Calculated properties

compound, symmetry, system, method, remark, result
AsB₂N, P-4m2, +1.6% uniaxial strain along [001], DFT-PBEsol, -, strain energy per atom 2.953 meV/atom; applied uniaxial stress (σ > 0 for tension) 6.422 GPa
Al₃PSb₂, I-4m2, "-4.5% biaxial strain in the (001) plane, other dimensions held", DFT-r2SCAN, -, strain energy per atom 54.25 meV/atom; mean in-plane normal stress in the tension-positive convention -8.098 GPa
Ba3PtO4, I4/mmm, -0.5% biaxial strain in the (001) plane, DFT-PBEsol, -, strain energy per atom 0.899 meV/atom; mean in-plane normal stress in the tension-positive convention -1.648 GPa
AsGaIn₅PSb₄, Cm, +0.5% uniaxial strain along [100], DFT-r2SCAN, -, strain energy per atom 0.126 meV/atom; applied uniaxial stress (σ > 0 for tension) 0.258 GPa
CdMg₂O₆Zn₃, P3m1, -1.6% biaxial strain in the (10-10) plane, MACE-MPA-0 (machine-learned potential), -, strain energy per atom 4.744 meV/atom; mean in-plane normal stress in the tension-positive convention -4.609 GPa
chalcopyrite P₂SiZn, -, -0.8% uniaxial strain along [100], PET-OMat-S (machine-learned potential), -, strain energy per atom 0.397 meV/atom; applied uniaxial stress (σ > 0 for tension) -0.815 GPa
L12 Co₃Ti, -, -2.4% biaxial strain in the (111) plane, MEAM (force field), -, strain energy per atom 16.96 meV/atom; mean in-plane normal stress in the tension-positive convention -10.15 GPa
2H-S₂Sn, P-3m1, +2.4% shear strain between [0001] and [11-20], rev-vdW-DF2, -, strain energy per atom 0.426 meV/atom; σ_shear 0.247 GPa
alpha-PbO2-type SnO2, Pbcn, +3.6% shear strain between [010] and [100], rev-vdW-DF2, -, strain energy per atom 5.086 meV/atom; σ_shear 3.597 GPa
gamma-TeO2, P212121, +3% shear strain between [010] and [001], optB88-vdW, doubtful: it relaxed to a cell whose proportions differ from the given one's by over 8%, strain energy per atom 2.245 meV/atom; σ_shear 1.524 GPa
CdPb2S3, Immm, -1.6% biaxial strain in the (001) plane, WC, -, strain energy per atom 4.720 meV/atom; mean in-plane normal stress in the tension-positive convention -1.995 GPa
HfPtSi, F-43m, +2% uniaxial strain along [001], DFT-r2SCAN, -, strain energy per atom 3.379 meV/atom; applied uniaxial stress (σ > 0 for tension) 2.917 GPa